Simulation summary

Crystal; Symmetry; Case; Theory; Remark; Result; experiment
Co2Ge; Pnma; moments aligned ferromagnetically; HSE06; -; theoretical band gap 0.00 eV; Co2Ge (hexagonal, P63/mmc): band gap 0 eV (metallic, no gap)
WS2; Pa-3; -; r²SCAN+rVV10; -; "density of states within about 0.4 eV of the Fermi level 0.991 states/eV per atom; shear modulus (Hill average) 64.69 GPa; Young's modulus (Hill average) 171.2 GPa; energy relative to the trigonal prismatic (2H) structure 694.5 meV/atom; Poisson's ratio (Hill average) 0.323; longitudinal speed of sound in a polycrystal 5.537 km/s"; WS2 (P63/mmc): Young's modulus 302.4 GPa (monolayer)
Au7Ti5; C2/m; -; r2SCAN; -; formation energy -0.44 eV/atom; -
GaAg2ZnLa4; R-3m; -; PBEsol; -; formation energy -0.31 eV/atom; -
MgCuLuAs2; P3m1; -; r2SCAN; -; formation energy -0.93 eV/atom; -
TiSCl; C2/m; -; r²SCAN+rVV10; -; formation energy -1.76 eV/atom; -
AuRu3Y2; R-3m; -; r2SCAN; -; volume 18.3 Å³/atom; -
Cd3ZnSTe3; R3m; -; PET-OMat-S (machine-learned potential); -; volume 31.9 Å³/atom; -
Sc2Se2Te; Immm; -; PBEsol; doubtful; "mean electronic relative permittivity 12.28; long-wavelength refractive index (mean over directions) 3.503"; -
CaBeSe2; I-42d; -; BEEF-vdW; doubtful; electron effective mass 1.38 m_e; -
CdZnSr4Si4O2S12; P-4; -; r²SCAN+D3(BJ)-ATM; -; hole mass (harmonic mean over directions) 1.255 m_e; -
CdPb4Te5; I4/mmm; under biaxial strain of -1% in the (001) plane; PBEsol; -; "energy relative to the unstrained cell 2.666 meV/atom; mean in-plane stress, positive in tension -1.316 GPa"; -
SnCuF6; I4/m; -; HSE06; -; magnetic moment 0.12 μB/atom; -
IrCrTe; Cmcm; at 6 GPa; MN12-SX; -; theoretical band gap 0.00 eV; -
RbTl2AsF6; Fm-3m; in the Cs2RbAsF6 lattice; GW (G0W0@PBEsol); -; "theoretical smallest direct gap 4.544 eV; median energy of the optical transitions 9.863 eV"; -
Zn2AuAg3O8; P-1; in the Ag3AuCd2O8 lattice; optB88-vdW; -; theoretical band gap 0.85 eV; -